compound & symmetry & system & theory & remark & highest optical phonon frequency at Γ [cm-1] \\
\hline
CoB & P63/mmc & on the lattice of PtB & HISS & without LO-TO splitting & 838 \\